Computed values

When an O atom (bonded to 2 In and 3 Zn; 3.34 Å from the defect) at interstitial H (charge +1; as a hydroxyl; nearest metals Ga at 2.4 Å, Ga at 2.6 Å, Zn at 2.6 Å, Zn at 2.9 Å and Ga at 3.0 Å) in InGaZnO4 (amorphous, low density, 5.53 g/cm³) is calculated with r2SCAN meta-GGA (remark: such values missed their lab check; a learned potential made the glass), the quadrupole coupling C_Q of ¹⁷O is -1.32 MHz and the field-gradient asymmetry η is 0.81.